First-principles data

hexagonal WO$_{3}$ in P6/mmm, #191, at a pressure of 8 GPa by PBE (remark: doubtful: it includes the strain energy of another functional's geometry) => enthalpy relative to the P4/ncc structure 115.5 meV/atom